Simulation summary

reaction Rh(C2H4)2(acac)* → Rh(CH3C(O)CHC(CH2)O)(C2H4)2* + H* on Rh(111) precovered with 5.7 NH per nm², 1.57 nm² cell, acac: acetylacetonate by optB88-vdW//rev-vdW-DF2 (remark: the same calculation in rev-vdW-DF2 missed its lab check on clean surfaces' barriers; the barrier may be far too high, as the path may not begin at the reactant's lowest pose; it binds differently on the clean surface) -> energy of the transition state less that on the clean surface, both relative to the gas 1.99 eV
reaction Ru(EtCp)(dmpd)* → Ru(EtCp)* + dmpd* on Ru(10-15) precovered with 5.9 O per nm², 1.69 nm² cell, dmpd: 2,4-dimethylpentadienyl by RPBE//rev-vdW-DF2 (remark: the barrier may be far too high, as the path may not begin at the reactant's lowest pose; the layer rearranges into a higher form than its reference, and a lower one may exist; the search may have missed a lower arrangement of the layer; the clean surface was searched harder than the layer) -> energy of the transition state less that on the clean surface, both relative to the gas 1.83 eV